DFT results

orthorhombic Y3Cu4Sn4 [Immm, #71], r2SCAN-optimized geometry with lattice parameters a < b < c / PBEsol + Boltzmann transport with a constant mean free path (remark: the same calculation in r2SCAN missed its lab check; so anisotropic that a polycrystal's value can lie far from the mean) / single-band carrier concentration at 295 K from the absolute value of the mean RH 0.669 ×10²² cm⁻³ / Hall mobility at 295 K divided by the mean free path in nm 2.83 cm²/Vs